| Formula | Symmetry | System | Theory | Remark | Defect formation energy [eV] |
|---|---|---|---|---|---|
| Ga1 Rh8 Y3 | Cm, #8 | neutral Rh-site vacancy (V_Rh) (site 1 of 4), 36-atom cell, from the pure elements | HSE06 | doubtful: it includes the strain energy of another functional's geometry | 1.34 |
| MoIr3O8 | R-3 | neutral O vacancy (next to 3 Ir), 24-atom cell, from the pure elements | r²SCAN | - | 3.87 |
| Ag4Cu | C2/m | neutral N interstitial, 30-atom cell, Cu-rich | LDA | doubtful: it includes the strain energy of another functional's geometry | 1.09 |
| ordered In0.5Ga0.25Al0.25N | Amm2, #38 | neutral In-site vacancy (V_In), 32-atom cell, from the pure elements | PBEsol | - | 6.02 |
| Mg2Au9 | P-1 | neutral Au vacancy (site 2 of 5), 33-atom cell, Mg-rich | HSE06 | doubtful: it includes the strain energy of another functional's geometry | 0.37 |
| Au1 In1 Ni4 | F-43m, #216 | neutral antisite Ni on the In sublattice (Ni_In), 24-atom cell, from the pure elements | AM05 | not the ground state; doubtful: it includes the strain energy of another functional's geometry | 1.21 |
| Si1 Te4 Tl2 Zn1 | I-42m, #121 | neutral Zn-site vacancy (V_Zn), 32-atom cell, from the pure elements | HSE06 | doubtful: it includes the strain energy of another functional's geometry | 3.06 |
| In1 La2 Pd4 Zn3 | P-4m2, #115 | neutral La interstitial (La_i), 30-atom cell, from the pure elements | PET-OMAD-S (machine-learned potential) | doubtful: it relaxed to a cell whose proportions differ from the given one's by over 8% | 1.64 |
| Cr8Rh | I4/mmm | neutral N interstitial, 27-atom cell, Rh-rich | PBEsol | - | -0.52 |
| Ru1 Sc4 Zn1 | P4/mmm, #123 | neutral antisite Zn on the Ru sublattice (Zn_Ru), 24-atom cell, from the pure elements | r²SCAN | - | 0.76 |
| CuGe | P63/mmc | neutral Ge vacancy, 32-atom cell, Ge-rich | PET-OMat-S (machine-learned potential) | - | 0.96 |
| Al2 Pt3 Sc1 | P6_3/mmc, #194 | neutral antisite Pt on the Sc sublattice (Pt_Sc), 48-atom cell, from the pure elements | HSE06 | doubtful: it includes the strain energy of another functional's geometry | 3.29 |
| Ca1 Cu4 In1 | F-43m, #216 | neutral Ca-site vacancy (V_Ca), 24-atom cell, from the pure elements | r²SCAN+SOC | doubtful: it includes the strain energy of another functional's geometry | 2.16 |
| Cs2SeCl6 (cesium hexachloroselenate(IV)) | Fm-3m, #225 | neutral Se-site vacancy (V_Se), 36-atom cell, from the pure elements | r²SCAN+D3(BJ)-ATM | doubtful: it includes the strain energy of another functional's geometry | 4.72 |
| HfZr5N3 | Cmmm | neutral Zr vacancy (site 3 of 4), 36-atom cell, from the pure elements | HSE06 | doubtful: it includes the strain energy of another functional's geometry | 4.41 |
| Hf3Zr2N5 | Cm | neutral N vacancy (site 3 of 5), 30-atom cell, from the pure elements | r²SCAN+SOC | doubtful: it includes the strain energy of another functional's geometry | 3.71 |
| K4AgAuP2 | C2/m | neutral P vacancy, 32-atom cell, from the pure elements | PBEsol | - | 2.79 |
| Bi2 Ge2 Mn1 Pt7 | I4/mmm, #139 | neutral N in an interstitial position (N_i), 24-atom cell, from the pure elements | PBEsol | - | 1.64 |
| ordered Zr0.5Ti0.5Te2 | P2/m, #10 | neutral Ti-site vacancy (V_Ti), 48-atom cell, from the pure elements | r²SCAN+D3(BJ) | - | 4.09 |
| ZnAl2Se3Te | P1 | neutral Zn-on-Se antisite (site 3 of 3), 35-atom cell, from the pure elements | PBEsol | - | 3.45 |
| Fe1 Ni1 O4 Sn1 | Imma, #74 | neutral antisite Ni on the Sn sublattice (Ni_Sn), 28-atom cell, from the pure elements | PBEsol | doubtful: the run may have ended in a false, metastable or unconverged electronic or spin state | 0.71 |
| Zr6RhAs2 | P31m | neutral As-on-Zr antisite (14-fold site), 27-atom cell, from the pure elements | HSE06 | doubtful: it includes the strain energy of another functional's geometry | 0.17 |
| La6RuIr2Rh | R3 | neutral Ir vacancy (next to 6 La and 1 Rh), 30-atom cell, from the pure elements | PBEsol | - | 1.10 |
| Ni1 Pt3 Si4 Zr2 | P-4m2, #115 | neutral Si-site vacancy (V_Si) (site 2 of 3), 40-atom cell, from the pure elements | WC | doubtful: it includes the strain energy of another functional's geometry | 2.05 |
| Co2 Cu1 Ni3 | P-3m1, #164 | neutral Cu-site vacancy (V_Cu), 36-atom cell, from the pure elements | PBEsol | - | 1.66 |
| B2 Co1 Fe1 La1 | I-4m2, #119 | neutral antisite La on the Fe sublattice (La_Fe), 25-atom cell, from the pure elements | r²SCAN | - | 5.25 |
| Ca1 Hf1 Mg14 | P4/mmm, #123 | neutral Mg-site vacancy (V_Mg) (site 5 of 5), 32-atom cell, from the pure elements | PBEsol | - | 1.07 |
| Al5 Ge1 | Cmmm, #65 | neutral antisite Ge on the Al sublattice (Ge_Al) (site 3 of 3), 36-atom cell, Al-rich | optB86b-vdW | doubtful: it includes the strain energy of another functional's geometry | -0.01 |
| C1 Si3 Sn2 | Cm, #8 | neutral Si-site vacancy (V_Si) (site 3 of 3), 36-atom cell, from the pure elements | r²SCAN | - | 3.04 |
| Al3 Ru6 Ta1 Ti2 | P-3m1, #164 | neutral Ru-site vacancy (V_Ru) (next to 4 Al, 3 Ta and 1 Ti), 36-atom cell, from the pure elements | PET-OMAD-S (machine-learned potential) | - | 2.41 |
| MgZnAl4O8 | R3m | neutral Zn vacancy, 56-atom cell, from the pure elements | MS0 | doubtful: it includes the strain energy of another functional's geometry | 4.90 |
| ZnTe | R-3m | neutral Te vacancy, 28-atom cell, Te-rich | PET-OMat-S+D3(BJ) (machine-learned potential) | - | 2.23 |